First-principles data

Formula	Functional	Remark	Allen-Feldman thermal conductivity at 300 K [W/(m K)]	Thermal diffusivity at 300 K [mm²/s]
amorphous In54Al25W12Zn9 oxide	r2SCAN+rVV10	a learned potential made the glass; this method failed its lab check; its conductivities tend to be low	0.700	0.290
a-Ge47Sb9Se29Te15	r2SCAN+rVV10	a learned potential made the glass; this method failed its lab check; its conductivities tend to be low	0.188	0.132
a-Al0.6Hf0.31Ta0.09O1.745	r2SCAN+rVV10	a learned potential made the glass; this method failed its lab check; its conductivities tend to be low	0.912	0.368
a-Si–B–C–H (8 at.% Si, 23 at.% B, 43 at.% C and 26 at.% H, density 2.093 g/cm³)	r2SCAN+rVV10	a learned potential made the glass; this method failed its lab check; its conductivities tend to be low	1.02	0.502
a-Al0.6La0.4OxNy (N/(N+O) = 0.44)	r2SCAN+rVV10	a learned potential made the glass; this method failed its lab check; its conductivities tend to be low	0.798	0.380
amorphous Al49Y24Hf18Zr9 oxide	r2SCAN+rVV10	a learned potential made the glass; this method failed its lab check; its conductivities tend to be low	0.921	0.385
amorphous Ta71Ti17Ge12 oxide	r2SCAN+rVV10	a learned potential made the glass; this method failed its lab check; its conductivities tend to be low	0.661	0.306
a-As17Ge11Se62Si10	r2SCAN+rVV10	a learned potential made the glass; this method failed its lab check; its conductivities tend to be low	0.139	0.111
a-Sn0.8In0.12Si0.08O1.94	r2SCAN+rVV10	a learned potential made the glass; this method failed its lab check; its conductivities tend to be low	0.764	0.318
a-Si0.85Sr0.15O1.85	r2SCAN+rVV10	a learned potential made the glass; this method failed its lab check; its conductivities tend to be low	0.793	0.452
a-Hf0.73Al0.27OxNy (N/(N+O) = 0.4)	r2SCAN+rVV10	a learned potential made the glass; this method failed its lab check; its conductivities tend to be low	0.774	0.316
a-Ge6Sb37Te57	r2SCAN+rVV10	a learned potential made the glass; this method failed its lab check; its conductivities tend to be low	0.159	0.137
a-As15Sb19Se66	r2SCAN+rVV10	a learned potential made the glass; this method failed its lab check; its conductivities tend to be low	0.156	0.116
a-Mg0.5Si0.5OxNy (N/(N+O) = 0.4)	r2SCAN+rVV10	a learned potential made the glass; this method failed its lab check; its conductivities tend to be low	1.23	0.536
a-Hf0.52Zr0.24Ta0.15Al0.09O2.03	r2SCAN+rVV10	a learned potential made the glass; this method failed its lab check; its conductivities tend to be low	0.862	0.343
a-Zr0.7La0.3O1.85	r2SCAN+rVV10	a learned potential made the glass; this method failed its lab check; its conductivities tend to be low	0.886	0.373